Computed values

Cs3RbTe2 (space group P-4m2) | r²SCAN | CBM effective mass 0.33 m_e